the aqueous cleavage of the Sn-O bond of Sn(OH)3-OSi(OH)3 (a cluster model of a silicate of Sn) by HCl, 3 further explicit waters, etchant at 1 mol/L, its parts already together, a path on which the metal first binds the new group / LC-ωPBE-D3(BJ)/SMD//B3LYP-D4 (remark: this method missed its lab check; the metal has fewer neighbors than in many solids, so may react far more easily than its film; the metal may hold too few waters; ωB97M-V's barriers on metals are below measured ones; forms with a further bridge, which can be much lower, were left out) / Gibbs energy barrier at 25 °C (largest rise from the reactants or any minimum reached first): 50.1 kJ/mol / log10 of the Eyring rate per bond in s⁻¹ (25 °C, 1 mol/L of preassociated etchant): 4.0
wurtzite ZnO (P63mc), vacancy of Zn next to interstitial H, charge +1, spin 1, about Cs symmetry, nucleus: O with 4 Zn at 1.95 to 1.98 Å, 3.04 Å from the atom with the most spin, mean of 2 alike / r2SCAN on HSE06 geometries (remark: in a test radical the isotropic part was over 25% off the all-electron value) / isotropic ¹⁷O hyperfine coupling a: -2.09 MHz / axial ¹⁷O hyperfine coupling b (A∥ = a + 2b): -3.24 MHz
bare Mo(110) slab, surface Mo atom (bonded to 10 Mo, and to Ru of the adsorbate; level with the adsorbate-free surface's top heavy atom; one of 2 alike) beside intact adsorbed RuCp2, θ = 0.89 nm⁻² / r2SCAN+rVV10 (remark: partly dissociated, with a bond stretched by over 18%) / shortest bond length Mo-Mo: 2.66 Å / longest bond length Mo-Mo: 3.28 Å / bond length Mo-Ru (to the adsorbate): 2.43 Å
gas-phase dissociative electron attachment e⁻ + SiMe(OMe) → SiMe⁻ + OCH3 / B2GP-PLYP-D3(BJ)//ωB97X-D3(BJ) (remark: not checked against measurements) / thermochemical threshold energy at 0 K: 3.96 eV